Relaxed structures from a DFT study of interstitial H in amorphous In-Ga-Sn-Zn oxide (In:Ga:Sn:Zn = 2:1:1:2)

They can include metastable forms and reference structures, such as a clean host or a free molecule. Learned potentials proposed many of the starting structures, and made any amorphous part.

A periodic cell (Ga10HIn20O85Sn10Zn20, charge +1), relaxed in HSE06:
146
Lattice="12.1197 0 0 0 12.1197 0 0 0 12.1197" pbc="T T T"
In 7.684 11.155 0.139
Zn 2.113 0.076 0.152
Ga 8.807 7.255 0.212
In 1.441 3.166 0.254
O 6.903 7.106 0.333
O 9.021 9.255 0.417
O 4.595 5.365 0.48
Zn 0.128 6.828 0.507
Zn 5.585 8.433 0.605
O 7.084 1.021 0.662
Zn 5.097 1.635 0.721
O 4.525 11.855 0.652
O 11.565 3.027 0.767
O 2.08 7.004 1.171
O 2.248 10.365 1.298
Zn 8.309 2.978 1.434
O 6.86 4.459 1.601
Ga 0.409 10.006 1.748
O 9.605 1.395 1.798
O 11.757 8.296 1.809
Ga 4.948 4.378 2.007
O 9.233 6.836 1.969
O 10.999 11.067 1.959
Zn 2.673 8.558 2.069
Ga 9.477 9.965 2.139
O 2.032 3.868 2.156
Ga 11.085 4.006 2.215
O 7.872 10.833 2.167
Zn 4.111 10.855 2.207
O 4.727 2.621 2.317
O 4.694 8.874 2.271
O 11.862 5.675 2.395
Zn 7.983 0.549 2.695
O 1.147 0.978 2.695
O 9.337 4.139 2.776
Zn 7.82 5.743 2.812
Zn 1.849 5.795 2.752
In 11.106 0.811 3.146
O 4.275 5.591 3.215
Sn 10.802 7.257 3.224
O 1.07 10.036 3.628
Sn 1.463 2.74 3.683
O 11.56 2.954 3.738
O 9.803 9.051 3.693
Zn 5.017 1.456 3.831
O 6.794 7.147 3.92
Sn 4.809 7.638 3.908
O 2.729 7.752 3.894
O 4.074 11.858 3.853
O 7.093 1.517 4.114
O 9.357 12.11 4.274
In 1.888 11.884 4.428
O 1.696 4.54 4.715
O 7.505 4.683 4.82
O 9.66 6.491 4.782
O 0.002 7.413 4.798
In 9.66 4.29 4.868
O 11.897 0.011 4.962
Zn 8.223 8.109 4.951
In 3.756 4.67 5.072
O 4.712 2.852 5.209
Sn 1.447 8.823 5.209
In 10.437 10.524 5.209
O 2.151 1.748 5.254
Zn 6.609 3.092 5.343
O 4.949 9.031 5.378
Zn 4.674 10.925 5.522
O 4.786 6.381 5.6
Sn 8.303 0.858 5.745
Ga 6.618 6.019 5.748
O 2.49 10.514 5.977
H 7.48 10.579 6.04
O 9.405 2.622 6.07
O 8.875 9.511 6.126
O 6.933 11.392 6.052
O 11.904 9.579 6.318
O 11.094 4.8 6.477
In 10.961 6.949 6.524
Zn 11.708 0.78 6.673
In 1.084 4.209 6.734
O 7.338 7.361 6.717
O 2.192 7.658 6.663
Zn 4.136 7.934 6.731
O 6.883 1.773 6.827
Zn 3.875 2.083 6.897
O 4.408 0.115 7.039
O 9.758 0.117 7.072
O 3.196 4.226 7.066
O 6.265 4.924 7.338
O 0.137 2.474 7.557
In 10.321 3.304 7.902
O 9.513 7.01 8.111
In 8.473 8.993 8.05
Ga 12.066 9.866 8.141
In 2.804 11.25 8.101
O 0.437 11.793 8.144
In 6.206 0.02 8.161
Zn 6.976 3.01 8.312
O 1.111 5.545 8.333
O 11.901 7.847 8.265
O 4.131 7.052 8.446
Ga 1.635 7.422 8.416
O 4.991 2.973 8.516
Sn 4.504 5.003 8.5
In 7.635 6.116 8.546
O 2.59 1.195 8.821
O 8.562 4.099 8.846
O 1.704 9.527 8.761
O 7.771 10.845 8.778
O 4.746 10.213 9.032
O 10.413 10.12 9.094
Sn 9.339 12.081 9.081
O 7.821 1.313 9.243
Sn 0.635 1.284 9.411
O 10.647 1.534 9.458
O 7.368 8.011 9.477
Zn 10.796 6.81 9.556
O 10.969 4.744 9.713
In 5.37 8.257 9.696
Ga 0.781 4.77 9.942
O 5.956 5.722 9.879
O 5.348 0.685 10.091
O 3.307 4.623 10.075
In 3.885 2.421 10.174
O 1.102 3.016 10.24
O 1.694 7.323 10.285
Ga 9.416 4.211 10.567
O 2.756 11.173 10.674
In 2.037 9.257 10.927
Sn 4.713 11.14 10.9
Zn 7.212 1.869 10.98
In 10.547 9.648 11.171
O 9.468 11.695 11.163
O 8.455 5.543 11.332
O 10.526 7.436 11.35
O 0.376 0.685 11.379
O 5.869 3.212 11.37
O 4.055 8.234 11.355
In 3.023 6.216 11.539
O 6.193 9.957 11.519
O 9.012 2.8 11.628
O 1.027 5.207 11.715
Sn 6.433 5.18 11.761
O 0.291 9.826 11.864
In 10.561 1.336 11.976
O 3.057 1.897 12.013

A periodic cell (Ga10HIn20O85Sn10Zn20, charge -1), relaxed in r2SCAN:
146
Lattice="12.1197 0 0 0 12.1197 0 0 0 12.1197" pbc="T T T"
In 7.624 11.046 0.041
In 1.384 3.019 0.173
O 6.914 7.201 0.217
Ga 8.826 7.309 0.235
Zn 2.196 0.126 0.496
O 4.663 5.426 0.499
Zn 0.237 6.767 0.539
O 8.997 9.286 0.498
O 6.883 0.9 0.572
O 11.456 3.134 0.646
Zn 5.523 8.401 0.615
O 4.378 11.815 0.726
Zn 4.993 1.625 0.757
O 2.172 6.907 1.22
Zn 8.4 3.095 1.486
O 2.207 10.295 1.525
O 6.896 4.474 1.631
O 9.414 1.373 1.846
O 11.851 8.255 1.776
Ga 0.327 10.044 1.805
O 9.278 6.765 1.923
O 2.101 3.813 1.994
Ga 4.984 4.39 1.998
O 10.927 11.145 2.007
Zn 2.653 8.501 2.055
O 7.657 10.84 2.119
Ga 11.183 4.018 2.199
O 4.709 8.848 2.281
Ga 9.339 10.162 2.26
Zn 4.133 10.787 2.298
Zn 7.614 0.628 2.441
O 4.768 2.636 2.392
O 11.969 5.668 2.386
O 1.67 0.86 2.542
Zn 1.951 5.662 2.747
O 9.447 4.15 2.794
Zn 7.917 5.702 2.86
O 4.265 5.601 3.206
Sn 10.834 7.213 3.166
In 10.647 0.991 3.484
Sn 1.666 2.634 3.534
O 11.784 2.852 3.541
O 9.752 8.962 3.592
O 0.729 10.076 3.791
Zn 4.89 1.394 3.889
O 6.818 7.117 3.874
Sn 4.837 7.631 3.925
O 2.756 7.848 3.928
O 4.116 11.76 3.935
O 6.913 1.172 4.123
O 9.275 11.536 4.264
In 1.877 11.873 4.438
O 1.836 4.499 4.57
O 7.456 4.597 4.73
O 9.627 6.397 4.652
O 12.054 7.556 4.8
Zn 8.365 8.051 4.813
In 9.645 4.144 4.924
O 11.897 0.174 4.977
O 9.493 2.026 4.981
In 10.798 10.327 5.022
In 3.861 4.613 5.073
O 2.219 1.756 5.249
Zn 6.738 2.899 5.225
O 4.803 2.804 5.272
Sn 1.507 8.825 5.259
O 5.011 8.996 5.429
O 4.824 6.369 5.614
Zn 4.869 10.915 5.59
Sn 8.259 0.481 5.658
Ga 6.673 5.991 5.691
O 2.607 10.504 5.945
O 11.303 4.9 6.165
O 9.528 9.008 6.25
O 6.987 11.065 6.344
O 0.044 9.727 6.407
In 10.784 7.155 6.455
In 1.121 4.213 6.638
O 7.465 7.39 6.554
Zn 11.535 0.949 6.697
H 9.03 3.642 6.749
O 2.192 7.61 6.709
O 7.095 1.733 6.777
Zn 4.137 7.937 6.759
Zn 3.868 2.086 6.942
O 4.477 0.158 7.034
O 9.732 0.146 7.136
O 3.212 4.243 7.069
O 6.362 4.995 7.33
In 7.886 9.406 7.479
O 12.078 2.625 7.629
In 10.356 4.059 7.935
O 9.712 6.244 8.026
In 2.815 11.279 8.04
O 0.512 11.906 8.095
In 6.258 0.11 8.211
Ga 12.058 9.991 8.208
Zn 7.122 3.013 8.268
O 0.998 5.567 8.307
O 11.764 7.951 8.284
Ga 1.484 7.46 8.42
O 5.097 3.015 8.479
Sn 4.597 5.059 8.472
In 7.694 6.198 8.531
O 4.204 7.091 8.45
O 2.651 1.248 8.765
O 1.696 9.554 8.786
O 7.771 10.895 8.974
O 8.445 4.152 9.132
O 7.383 8.183 9.137
O 4.654 10.238 9.05
Sn 9.388 0.002 9.16
O 10.562 10.345 9.241
O 7.842 1.359 9.292
Sn 0.665 1.328 9.434
Zn 10.738 6.858 9.559
O 10.749 1.41 9.768
In 5.418 8.29 9.755
O 11.005 4.716 9.9
Ga 0.82 4.811 9.946
O 6.009 5.881 9.901
O 3.382 4.697 10.032
O 5.332 0.713 10.115
In 3.936 2.497 10.143
O 1.284 3.069 10.148
O 1.608 7.329 10.298
Ga 9.431 4.16 10.727
O 2.644 11.243 10.808
In 1.986 9.288 10.934
Sn 4.607 11.191 10.914
Zn 7.196 1.905 11.012
In 10.53 9.697 11.237
O 5.892 3.291 11.342
O 10.479 7.515 11.307
O 9.425 11.7 11.282
O 3.993 8.217 11.365
O 8.534 5.534 11.514
In 3.055 6.211 11.523
O 6.065 9.905 11.461
O 0.568 0.924 11.597
O 8.948 2.736 11.728
O 1.077 5.186 11.723
Sn 6.494 5.213 11.755
O 0.286 9.952 11.93
O 3.205 1.972 11.999
In 10.577 1.277 12.066

A periodic cell (Ga10HIn20O85Sn10Zn20, charge -1), relaxed in HSE06:
146
Lattice="12.1197 0 0 0 12.1197 0 0 0 12.1197" pbc="T T T"
In 7.617 11.054 0.074
In 1.388 3.018 0.161
O 6.906 7.197 0.205
Ga 8.8 7.324 0.221
Zn 2.199 0.132 0.508
O 4.673 5.408 0.493
O 8.988 9.315 0.521
O 6.886 0.897 0.587
Zn 5.514 8.4 0.603
O 11.474 3.132 0.657
Zn 0.344 6.696 0.655
O 4.37 11.823 0.73
Zn 4.991 1.629 0.761
O 2.249 6.863 1.244
Zn 8.44 3.125 1.474
O 2.195 10.255 1.52
O 6.905 4.481 1.635
O 9.437 1.381 1.846
O 11.884 8.219 1.778
Ga 0.321 10.025 1.793
O 9.295 6.782 1.904
O 2.067 3.78 2.001
Ga 5.006 4.392 2.002
O 10.934 11.121 2.029
Zn 2.653 8.48 2.084
O 7.668 10.85 2.143
Ga 11.215 4.004 2.216
O 4.711 8.831 2.288
Ga 9.342 10.154 2.254
Zn 4.127 10.777 2.293
O 4.768 2.642 2.394
O 11.987 5.657 2.429
Zn 7.638 0.632 2.457
O 1.684 0.839 2.537
O 9.479 4.162 2.798
Zn 2.022 5.619 2.775
Zn 7.933 5.716 2.846
O 4.255 5.582 3.213
Sn 10.837 7.211 3.164
In 10.631 0.997 3.505
Sn 1.663 2.602 3.532
O 11.795 2.827 3.547
O 9.765 8.96 3.586
O 0.739 10.067 3.797
Zn 4.888 1.392 3.891
O 6.804 7.111 3.861
Sn 4.837 7.635 3.932
O 4.12 11.748 3.933
O 2.764 7.854 3.96
O 6.914 1.165 4.135
O 9.284 11.546 4.292
In 1.877 11.858 4.43
O 1.853 4.455 4.589
O 9.633 6.401 4.633
O 7.471 4.599 4.738
O 12.04 7.579 4.804
Zn 8.364 8.05 4.795
In 9.645 4.155 4.925
O 11.897 0.179 4.971
O 9.462 2.042 4.967
In 10.805 10.324 5.003
In 3.867 4.599 5.087
O 2.257 1.721 5.209
Zn 6.76 2.89 5.218
O 4.822 2.811 5.275
Sn 1.499 8.834 5.271
O 5.006 8.986 5.432
O 4.825 6.359 5.594
Zn 4.865 10.911 5.589
Sn 8.259 0.484 5.67
Ga 6.672 5.99 5.678
O 2.595 10.509 5.953
O 11.307 4.917 6.157
O 9.522 9.017 6.241
O 6.987 11.072 6.339
In 10.765 7.17 6.439
O 0.035 9.747 6.402
O 7.468 7.392 6.521
In 1.121 4.233 6.649
Zn 11.544 0.95 6.705
H 9.045 3.632 6.744
O 2.175 7.635 6.725
Zn 4.12 7.908 6.747
O 7.097 1.725 6.787
Zn 3.924 2.087 6.944
O 4.481 0.149 7.06
O 9.722 0.185 7.146
O 3.215 4.252 7.076
O 6.347 5.007 7.323
In 7.877 9.412 7.452
O 12.076 2.653 7.62
In 10.36 4.084 7.919
O 9.68 6.247 7.984
In 2.806 11.288 8.043
O 0.515 11.931 8.097
In 6.266 0.107 8.219
Ga 12.048 10.016 8.199
Zn 7.131 3.005 8.276
O 0.998 5.574 8.317
O 11.748 7.959 8.263
O 4.226 7.07 8.441
Ga 1.455 7.468 8.424
O 5.098 3.014 8.481
Sn 4.604 5.052 8.478
In 7.671 6.21 8.504
O 2.642 1.23 8.817
O 1.671 9.581 8.794
O 7.784 10.9 8.938
O 8.452 4.163 9.112
O 7.317 8.188 9.076
O 4.619 10.238 9.075
Sn 9.384 0.011 9.157
O 10.569 10.382 9.24
O 7.836 1.351 9.305
Sn 0.663 1.329 9.451
Zn 10.692 6.88 9.517
In 5.384 8.305 9.734
O 10.755 1.396 9.767
Ga 0.786 4.817 9.949
O 10.983 4.75 9.888
O 6.026 5.853 9.894
O 3.404 4.683 10.035
O 5.326 0.698 10.115
In 3.956 2.489 10.146
O 1.242 3.08 10.151
O 1.632 7.342 10.29
Ga 9.413 4.172 10.71
In 1.957 9.294 10.93
O 2.644 11.22 10.852
Sn 4.598 11.195 10.925
Zn 7.213 1.899 11.035
O 10.298 7.602 11.189
In 10.493 9.721 11.225
O 5.908 3.286 11.345
O 9.403 11.713 11.281
O 4.003 8.201 11.352
In 3.079 6.206 11.503
O 6.059 9.934 11.475
O 0.56 0.927 11.588
O 8.519 5.502 11.552
O 8.974 2.74 11.719
O 1.095 5.194 11.715
Sn 6.493 5.207 11.75
O 0.251 9.92 11.925
O 3.202 1.985 11.987
In 10.581 1.289 12.056

A periodic cell (Ga10HIn20O85Sn10Zn20, charge -1), relaxed in r2SCAN:
146
Lattice="12.1197 0 0 0 12.1197 0 0 0 12.1197" pbc="T T T"
In 7.617 11.016 0.044
In 1.261 2.967 0.211
O 6.924 7.171 0.205
O 0.452 1.011 0.261
Ga 8.839 7.265 0.256
O 11.171 3.44 0.398
O 4.672 5.412 0.494
Zn 0.209 6.746 0.498
O 8.997 9.249 0.497
Zn 2.178 0.121 0.607
O 6.823 0.844 0.583
Zn 5.53 8.365 0.638
Zn 4.932 1.622 0.749
O 4.301 11.806 0.763
O 2.133 6.858 1.235
Zn 8.357 3.063 1.48
O 2.207 10.222 1.528
O 6.891 4.455 1.639
O 9.368 1.362 1.846
O 11.843 8.237 1.792
Ga 0.329 10.019 1.84
O 2.095 3.755 1.987
Ga 4.974 4.368 1.99
O 9.264 6.749 1.958
Ga 11.097 4.019 2.121
Zn 2.657 8.437 2.072
O 7.659 10.804 2.126
O 10.907 11.099 2.065
O 4.709 8.819 2.299
Ga 9.327 10.097 2.264
Zn 4.085 10.768 2.349
Zn 7.579 0.59 2.438
O 4.779 2.616 2.404
O 11.932 5.637 2.383
O 1.914 0.777 2.718
Zn 1.884 5.596 2.721
O 9.401 4.109 2.835
Zn 7.891 5.685 2.873
O 4.287 5.576 3.211
Sn 10.834 7.192 3.184
O 11.811 2.734 3.294
In 10.677 0.889 3.377
Sn 1.687 2.585 3.545
O 9.754 8.943 3.625
O 0.73 10.058 3.826
Zn 4.919 1.355 3.873
O 6.822 7.101 3.894
Sn 4.843 7.609 3.945
O 2.77 7.82 3.949
O 4.206 11.71 4
O 6.975 1.218 4.138
O 9.265 11.539 4.282
O 1.83 4.486 4.534
In 1.895 11.857 4.579
O 9.615 6.394 4.681
O 7.423 4.578 4.756
O 12.068 7.49 4.804
Zn 8.359 8.043 4.83
In 9.601 4.168 4.944
O 11.889 0.167 4.962
O 9.68 2.001 5.075
In 3.871 4.583 5.052
In 10.803 10.34 5.052
O 4.757 2.742 5.282
Zn 6.679 2.908 5.305
Sn 1.505 8.776 5.264
O 2.141 1.795 5.356
O 5.026 8.948 5.471
O 4.826 6.334 5.63
Zn 4.957 10.87 5.62
Sn 8.24 0.465 5.663
Ga 6.675 5.987 5.728
O 2.609 10.434 5.98
O 11.285 4.921 6.18
Zn 11.146 1.308 6.339
O 9.512 9.023 6.266
O 0.018 9.628 6.422
O 6.989 11.051 6.352
In 10.785 7.214 6.482
In 1.13 4.329 6.585
O 7.469 7.387 6.579
O 2.173 7.542 6.714
O 7.128 1.742 6.804
H 9.008 3.686 6.759
Zn 4.112 7.887 6.773
Zn 3.746 2.017 6.904
O 3.212 4.266 7.048
O 4.496 0.095 7.059
O 9.72 0.145 7.143
O 6.38 4.992 7.363
O 12.015 2.653 7.499
In 7.868 9.369 7.503
In 10.306 4.186 7.97
O 9.698 6.303 8.063
In 2.852 11.208 8.071
O 0.684 11.772 8.083
In 6.268 0.106 8.234
Ga 12.102 9.949 8.224
Zn 7.159 3.013 8.341
O 1.02 5.539 8.328
O 11.788 7.913 8.32
O 5.126 3.022 8.516
Sn 4.582 5.028 8.476
O 4.162 7.06 8.485
Ga 1.519 7.437 8.467
O 2.68 1.367 8.59
In 7.692 6.172 8.6
O 1.738 9.453 8.812
Sn 0.651 1.419 8.979
O 7.781 10.867 8.978
O 4.638 10.212 9.1
O 8.506 4.143 9.224
O 7.346 8.158 9.171
O 10.586 10.306 9.239
Sn 9.415 12.077 9.17
O 7.86 1.318 9.304
Zn 10.811 6.817 9.606
O 10.896 1.25 9.797
In 5.384 8.268 9.786
Ga 0.935 4.714 9.942
O 11.069 4.727 9.892
O 5.976 5.839 9.926
O 3.274 4.655 9.995
O 5.308 0.69 10.123
In 3.914 2.473 10.137
O 1.139 2.903 10.176
O 1.574 7.304 10.37
O 2.602 11.271 10.786
Ga 9.602 4.118 10.894
Zn 7.148 1.862 11.015
In 1.977 9.287 10.979
Sn 4.568 11.186 10.959
In 10.535 9.669 11.243
O 9.418 11.668 11.286
O 5.862 3.261 11.373
O 10.529 7.469 11.364
O 3.975 8.192 11.4
In 3.046 6.175 11.549
O 6.031 9.897 11.498
O 8.574 5.483 11.568
O 8.861 2.654 11.7
O 1.127 5.103 11.725
Sn 6.516 5.172 11.762
O 3.161 1.973 11.976
O 0.272 9.97 11.955
In 10.542 1.276 12.084

A periodic cell (Ga10HIn20O85Sn10Zn20, charge -1), relaxed in HSE06:
146
Lattice="12.1197 0 0 0 12.1197 0 0 0 12.1197" pbc="T T T"
In 7.614 11.031 0.081
O 0.486 0.957 0.182
In 1.297 2.92 0.218
O 6.907 7.183 0.21
Ga 8.8 7.309 0.238
O 11.293 3.349 0.512
O 4.678 5.385 0.498
O 8.986 9.306 0.543
Zn 2.171 0.063 0.59
O 6.826 0.85 0.587
Zn 5.509 8.384 0.62
Zn 0.348 6.639 0.66
Zn 4.927 1.607 0.756
O 4.288 11.796 0.755
O 2.241 6.807 1.27
Zn 8.437 3.12 1.464
O 2.189 10.193 1.528
O 6.911 4.467 1.642
O 9.396 1.375 1.845
O 11.881 8.185 1.783
Ga 0.314 9.994 1.823
O 9.29 6.762 1.921
O 2.06 3.699 2.024
Ga 5.014 4.361 2.001
Zn 2.652 8.426 2.099
O 10.916 11.084 2.094
Ga 11.18 3.99 2.19
O 7.652 10.839 2.159
O 4.706 8.807 2.308
Ga 9.315 10.122 2.285
Zn 4.092 10.761 2.347
Zn 7.603 0.626 2.443
O 4.802 2.611 2.404
O 11.977 5.626 2.453
O 1.88 0.76 2.734
O 9.458 4.13 2.841
Zn 2.002 5.544 2.763
Zn 7.922 5.705 2.855
O 4.27 5.542 3.22
Sn 10.833 7.186 3.178
In 10.672 0.887 3.393
O 11.816 2.723 3.415
Sn 1.683 2.547 3.587
O 9.762 8.937 3.613
O 0.732 10.034 3.827
Zn 4.924 1.353 3.885
O 6.807 7.088 3.875
Sn 4.839 7.608 3.946
O 2.771 7.815 3.976
O 4.206 11.705 3.995
O 6.984 1.218 4.152
O 9.277 11.536 4.298
O 1.856 4.436 4.577
In 1.885 11.828 4.574
O 9.615 6.391 4.654
O 7.447 4.569 4.775
O 12.041 7.518 4.808
Zn 8.358 8.042 4.807
In 9.612 4.165 4.94
O 11.885 0.157 4.962
In 10.815 10.328 5.028
O 9.661 1.997 5.073
In 3.885 4.566 5.082
O 4.768 2.741 5.298
Zn 6.691 2.897 5.311
Sn 1.491 8.773 5.276
O 2.188 1.734 5.355
O 5.012 8.936 5.464
O 4.828 6.329 5.602
Zn 4.954 10.863 5.614
Sn 8.243 0.46 5.666
Ga 6.676 5.99 5.703
O 2.596 10.421 5.982
O 11.293 4.94 6.172
Zn 11.139 1.311 6.335
O 9.508 9.032 6.254
O 6.988 11.053 6.329
O 0.014 9.653 6.419
In 10.76 7.23 6.464
O 7.468 7.398 6.537
In 1.133 4.367 6.612
O 2.14 7.538 6.726
O 7.131 1.72 6.813
H 9.047 3.637 6.753
Zn 4.082 7.86 6.752
Zn 3.732 1.987 6.901
O 4.494 0.069 7.084
O 9.706 0.175 7.149
O 3.206 4.304 7.062
O 6.356 5.018 7.347
O 12.027 2.667 7.492
In 7.86 9.393 7.469
In 10.312 4.212 7.939
O 9.659 6.298 8.011
In 2.843 11.201 8.073
O 0.709 11.793 8.101
In 6.274 0.116 8.234
Ga 12.09 9.982 8.215
Zn 7.135 3.003 8.339
O 11.76 7.919 8.294
O 0.99 5.535 8.366
O 5.123 3.033 8.503
Sn 4.585 5.033 8.48
In 7.653 6.211 8.549
O 4.176 7.05 8.466
Ga 1.475 7.441 8.474
O 2.678 1.387 8.613
O 1.705 9.457 8.812
O 7.791 10.892 8.932
Sn 0.655 1.443 8.979
O 7.282 8.185 9.099
O 4.603 10.205 9.114
O 8.471 4.172 9.161
O 10.591 10.353 9.236
Sn 9.412 12.101 9.167
O 7.863 1.332 9.322
Zn 10.734 6.859 9.559
O 10.903 1.252 9.782
In 5.349 8.276 9.758
O 11.005 4.747 9.893
O 5.989 5.853 9.917
Ga 0.84 4.723 9.98
O 3.323 4.65 10.009
O 5.303 0.678 10.112
In 3.946 2.484 10.13
O 1.101 2.926 10.186
O 1.592 7.305 10.365
Ga 9.475 4.148 10.783
O 2.609 11.232 10.803
Zn 7.185 1.867 11.047
In 1.947 9.278 10.965
Sn 4.568 11.187 10.952
O 10.287 7.597 11.209
In 10.493 9.713 11.234
O 5.911 3.281 11.347
O 9.399 11.697 11.283
O 3.982 8.179 11.383
In 3.07 6.163 11.524
O 6.033 9.93 11.504
O 8.532 5.476 11.584
O 8.931 2.68 11.694
O 1.137 5.107 11.74
Sn 6.502 5.189 11.757
O 3.19 1.985 11.952
O 0.24 9.925 11.952
In 10.585 1.296 12.074
